First-principles data

crystal  symmetry  system  theory  remark  result
elementary step ZnCl2* + * → ZnCl* + Cl* on W(110)  -  -  RPBE//rev-vdW-DF2  no saddle was found on the path; a reactant or product has no intact minimum  E_max of the proposed path vs. gas-phase reactant -1.20 eV
SiHI2* dissociation to SiHI* + I* over Si-terminated TiSi(210) (lattice constants b < c < a)  -  -  harmonic transition-state theory on rev-vdW-DF2  this method missed its lab check on barriers; a bond is so stretched that an adsorbate may be little more than its pieces; the path may not begin at the reactant's pose  log10(k_f/s⁻¹) at 200 °C 11.5; log10(k_f/s⁻¹) at 300 °C 11.7; log10(k_f/s⁻¹) at 400 °C 11.8
rutile TiO2 with 2 Ti replaced by Al and 1 oxygen vacancy in a supercell of 16 formula units  -  lowest-energy arrangement considered, -1% biaxial epitaxial strain, (101) film, SG P1, axes as in ideal rutile  LDA  not checked against measurements; the rutile cell can't hold a distortion that may lower it; for one orientation of the dopants; the cell is polar, so this may be a frozen ferroelectric's response; undoped rutile TiO2 comes out much too soft; includes local shifts around the defects  ionic polarization calculated from formal charges 7.8 μC cm⁻²
interstitial Ru solute atom in hydrogen-containing amorphous silicon nitride (SiN:H, 20% H)  -  q = +1, E_F = E_g/2 above the VBM, average of the lowest-energy sites of all cells  r²SCAN  not checked against measurements; the glass is a bond-switching model; the glass settled further in some cells  solution energy referenced to bulk Ru 2.91 eV; solution energy referenced to the isolated Ru atom -3.36 eV
gas-phase reaction Si(nPr)(OMe)3 + HF → SiF(OMe)3 + C3H8  -  -  r²SCAN-D4//PBE0-D3(BJ)  not checked against measurements; the barrier from the reactants' complex may be much higher  enthalpy of activation, ΔH‡, at T = 298 K for a single step, with separated reactants as the zero of enthalpy 111.5 kJ mol⁻¹
CCCCC on Si-terminated tetragonal WSi2(112)  -  -  RPBE//rev-vdW-DF2  the same calculation in rev-vdW-DF2 missed its lab check; the surface itself rearranges  formation energy relative to CH4(g) and H2(g) 10.09 eV
MoSi2  I4/mmm, tetragonal  slip on (011) with slip vector [100], glide-plane interlayer distance 0.95 Å, compressed 3% perpendicular to the slip plane, enthalpy at that constant normal stress  r²SCAN  not checked against measurements  unstable stacking fault energy γ_usf with relaxation only normal to the slip plane 2472 mJ/m²; normalised shear displacement at the peak of the γ-line, out-of-plane relaxation only 0.5; τ_max (relaxed only along the normal) 25.91 GPa
bare Ir(111)  -  I atom (in HfI3; bonded to Hf, and to Ir of the surface; one of 3 alike) of reacted HfI4 (split into HfI3 (on Ir) and I (on Ir)), coverage 0.98 per nm²  RPBE ΔSCF on r²SCAN+rVV10 geometries  its lab check passed, but had no case like this; other products may be lower  BE(I 3d5/2) relative to the Fermi edge with single-line experimental calibration 619.47 eV
V_O near the orthorhombic Hf0.5Zr0.5O2(100)/amorphous SiO2 interface  -  4.5 Å into orthorhombic Hf0.5Zr0.5O2 from interface 2, site bonded to 1 Hf + 2 Zr  HSE06  one site in one model; a metastable level; this method missed its lab check  trap level E_t(0/-1) referenced to E_V of orthorhombic Hf0.5Zr0.5O2 5.11 eV; transition level below conduction band of orthorhombic Hf0.5Zr0.5O2 (0/-1) 0.46 eV; thermodynamic charge-state transition energy (0/-1) measured from the valence band top of amorphous SiO2 5.50 eV; E_c − E(0/-1), amorphous SiO2 1.97 eV; trap level E_t(-1/-2) referenced to E_V of orthorhombic Hf0.5Zr0.5O2 5.10 eV; transition level below conduction band of orthorhombic Hf0.5Zr0.5O2 (-1/-2) 0.47 eV
non-crystalline InGaZnO4  -  O atom (bonded to 2 In and 1 Ga; 3.34 Å from the defect) at an O vacancy holding one H (charge -1; as H on metal; the missing O was bonded to 3 In and 1 Ga; nearest metals Ga at 1.5 Å, Zn at 1.9 Å, Ga at 2.2 Å, Zn at 3.2 Å and Ga at 3.3 Å)  r²SCAN  not checked against measurements; a learned potential made the glass; metals trap two of the electrons, and in HSE06 such forms are almost never as stable as charge +1; without the cell's charged background, about 0.2 eV higher per unit of positive charge; with the core hole its sign may differ  O 1s BE shift (initial state only) vs. mean O BE of the defect-free film -0.01 eV; initial-state ΔBE(O 1s) vs. the same atom without the defect -0.18 eV
Si0.5Ge0.5(100)-(2×1) surface with one Cl on each dimer atom, after F has replaced 3.3 Cl per nm²  -  periodic surface cell, 1.23 nm² in area  RPBE//r²SCAN+rVV10  one random arrangement of the alloy; r2SCAN+rVV10 missed its lab check on level shifts  ΔE_vac vs. the unmodified surface (referenced to the potential deep in the slab) 0.29 eV
gaseous Ir(thd)(CO)2  -  name: dicarbonyl(2,2,6,6-tetramethyl-3,5-heptanedionato)iridium  PBE0-D3(BJ)//ωB97X-D3(BJ)  not checked against measurements  vertical ionisation energy (VIE) 8.07 eV; AIE 7.91 eV; vertical first electron affinity 0.40 eV; adiabatic electron affinity (AEA) 0.75 eV; vertical detachment energy of the anion 1.03 eV
ZnO  -  pair made of Mg incorporated on the Zn sublattice and a Zn-site vacancy, charge -1, spin 1/2, about Cs symmetry, nucleus: Mg with 4 O at 1.88 to 1.98 Å, part of the defect, 3.36 Å from the atom with the most spin  r²SCAN on HSE06 geometries  the isotropic part lacks core polarization  isotropic hyperfine constant a(²⁵Mg) 0.21 MHz; anisotropic ²⁵Mg hyperfine coupling constant b (A∥ = a + 2b) -0.05 MHz
Sc(SiH3)2⁻ + SiH3 channel of dissociative attachment to Sc(SiH3)3 in the gas phase  -  -  B2GP-PLYP-D3(BJ)//ωB97X-D3(BJ)  not checked against measurements; a ground state's spin is unsure  reaction threshold energy from thermochemistry at 0 K 0.91 eV
Mo(110)/m-HfO2(010)/Mo(110) (+5.6 O/nm²)  -  O atom (bonded to 3 Hf at 2.03 to 2.15 Å; 3.9 Å into the monoclinic HfO2(010) from the electrode's outer plane) in a stack  r²SCAN ΔSCF  atoms' shifts narrowly missed their lab check; one small model of the interface; the shift's zero is unsure by a few tenths of an eV  O 1s binding energy shift relative to the average in monoclinic HfO2(010) at 3 to 5.5 Å from the metal -0.40 eV
dissociative electron capture by Co(SiCl3)(CO) in the gas phase giving Co(CO) + SiCl3⁻  -  -  r²SCAN-D4//ωB97X-D3(BJ)  not checked against measurements  reaction threshold energy from thermochemistry at 0 K 0.06 eV